Compound  Case  Method  Remark  Vibrational frequency in the harmonic approximation [cm-1]
β-silicon nitride  hydrogen–titanium complex (H_{i}–Ti_{Si}), charge 0, Cs symmetry, local vibrational mode: the 3rd highest of 3, mostly of atoms other than the defect's H, in a phonon gap  PBEsol at r²SCAN's lattice  its lab check passed, but had no case like this  778